Ge2Si2C in R3m, +1.2% biaxial strain parallel to (0001)
functional: TM
density of states within about 0.2 eV of the Fermi energy: 0.119 states/eV per atom

Nb3TiC2Ge2 in P3m1
functional: HSE03
density of states within about 0.2 eV of the Fermi energy: 0.414 states/eV per atom